TlCl (Pm-3m, cubic) was studied in HSE06+D3 (remark: D3 may have made this false), where its NAC-corrected ω_max at Γ equals 169 1/cm and its Γ-point LO phonon wavenumber equals 169 1/cm. When it is measured, the zone-centre LO phonon is 158 cm⁻¹ (infrared reflectivity oscillator fit).